r²SCAN+rVV10 gives an isolated slab with 6 metal-atom layers built from bulk ferroelectric Pca21 Hf0.5Zr0.5O2 in the (100) orientation (polarization along c, layer-ordered Hf/Zr, 1×2 surface cell, clean faces, 2 Lu on Hf sites and 1 O vacancy per 51 Å², dopants in the second cation layer on the side whose vacuum level was lower in the undoped film) (remark: this method missed its lab check; the doped film is only metastable; includes a rearrangement of a face with the dopants in the middle) a segregation energy of Lu from the film's middle, negative if favorable of -0.063 eV per Lu. r²SCAN on r²SCAN+rVV10 geometries gives a T-phase (P42/nmc) HfO2 (101) film with 6 layers of metal ions and vacuum on both sides (Lu one cation layer below the outermost, 2 Lu-for-Hf substitution and 1 missing O per 45 Å² cell, nothing adsorbed, axes of the 3.6 × 3.6 × 5.2 Å cell) (remark: the same calculation in r2SCAN+rVV10 missed its lab check; the doped film is only metastable; includes the doped film's leaving its phase with the dopants in the middle) a segregation energy of Lu from the film's middle, negative if favorable of -0.073 eV per Lu.